Simulation summary

With DFT (PBEsol), we obtain for an As_Se center in a sheet of SnSeTe (8.33% As doping) a z_max − z_min of the atomic positions of 3.535 Å, a ⟨d⟩ from the doped site to its 3 NNs of 2.687 Å and a ΔA_atom/A_atom of -0.637 %.
With DFT (PBEsol), we obtain for a S_Cl center in a sheet of VOCl (12.5% S doping) a z_max − z_min of the atomic positions of 5.147 Å, a ⟨d⟩ from the doped site to its 2 NNs of 2.196 Å and a ΔA_atom/A_atom of -1.782 %.